Calculated properties

Formula & Symmetry & Theory & Theoretical density [g/cc] & Formation energy ΔE$_{cp}$ relative to the most competing phases [meV/atom] & Atomisation energy per atom [eV/atom] \\
\hline
Mg$_2$O(CN$_2$) & No. 12 & r2SCAN+rVV10 & 2.87 & 90 & 5.41 \\